DFT results

Compound  Space group  Functional  Result
Mg4TiSiO8  P3m1  PBEsol  lowest zone-center optical phonon frequency (negative if imaginary) 120.2 cm^-1; ε∞ (isotropic average) 3.186; polarization-averaged long-wavelength refractive index 1.785; refractive index difference ne − no 0.057
ordered Si0.5Ge0.5  Imm2  PW91  hole conductivity effective mass (directional harmonic mean) 0.147 m₀